At the HSE06 on r2SCAN geometries level, a Ga atom (bonded to 4 O; 3.91 Å from the defect) at interstitial H (charge -1; as a hydroxyl; nearest metals Ga at 2.4 Å, Ga at 2.4 Å, Zn at 2.6 Å, Zn at 3.1 Å and Zn at 3.1 Å) in InGaZnO4 with an amorphous structure (remark: such values missed their lab check; a learned potential made the glass; metals trap two of the electrons, and in HSE06 such forms are almost never as stable as charge +1; includes a lasting rearrangement of the glass) shows a ⁷¹Ga quadrupolar coupling constant C_Q of -15.4 MHz.
At the r2SCAN with semicore states level, a Ga atom (bonded to 5 O at 1.85 to 2.11 Å) in amorphous 2:2:1 indium-gallium-zinc oxide (defect-free, quenched sample 4) (remark: such values missed their lab check; a learned potential made the glass) shows a ⁷¹Ga quadrupolar coupling constant C_Q of -15.4 MHz.
At the r2SCAN meta-GGA level, a Ga atom (bonded to 5 O; 2.50 Å from the defect) at interstitial H (charge +1; as a hydroxyl; nearest metals Ga at 2.5 Å, Ga at 2.6 Å, Ga at 2.6 Å, Ga at 3.2 Å and Ga at 3.3 Å) in Ga2O3 with an amorphous structure (remark: such values missed their lab check; a learned potential made the glass; the sign means little, as η is near 1) shows a ⁷¹Ga quadrupolar coupling constant C_Q of 10.3 MHz and a η_Q of 0.97.
At the r2SCAN meta-GGA level, a Ga atom (bonded to 4 O at 1.84 to 1.91 Å) in amorphous 1:3:2 indium-gallium-zinc oxide (defect-free, quenched sample 3) (remark: such values missed their lab check; a learned potential made the glass) shows a ⁷¹Ga quadrupolar coupling constant C_Q of 8.4 MHz and a η_Q of 0.62.
At the r2SCAN meta-GGA level, a Ga atom (bonded to 4 O at 1.82 to 1.89 Å) (the lower in coupling of 2 such) in amorphous 1:2:1 indium-gallium-zinc oxide (defect-free, quenched sample 2) (remark: such values missed their lab check; a learned potential made the glass) shows a ⁷¹Ga quadrupolar coupling constant C_Q of -13.0 MHz and a η_Q of 0.88.
At the r2SCAN meta-GGA level, a Ga atom (bonded to 4 O; 3.52 Å from the defect) at an O vacancy holding one H (charge -1; as H on metal; the missing O was bonded to 3 Ga; nearest metals Ga at 1.3 Å, Ga at 2.0 Å, Ga at 2.4 Å, Ga at 3.0 Å and Ga at 3.5 Å) in a-GaZnO (Ga:Zn = 5:1) (remark: such values missed their lab check; a learned potential made the glass; metals trap two of the electrons, and in HSE06 such forms are almost never as stable as charge +1) shows a ⁷¹Ga quadrupolar coupling constant C_Q of -15.7 MHz and a η_Q of 0.20.
At the r2SCAN meta-GGA level, a Ga atom (bonded to 4 O at 1.86 to 1.94 Å) in amorphous 1:1:2 indium-gallium-zinc oxide (defect-free, quenched sample 3) (remark: such values missed their lab check; a learned potential made the glass) shows a ⁷¹Ga quadrupolar coupling constant C_Q of -15.5 MHz and a η_Q of 0.33.